Computed values

When Mg₃Fe₂O₅ (P-1) is calculated with r2SCAN with spin–orbit coupling, the orbital moment μ_L of Fe for spins parallel to [0.47 1 0.24] is 0.054 μ_B and the orbital moment μ_L of Fe for spins parallel to [1 −0.47 −0.27] is 0.051 μ_B.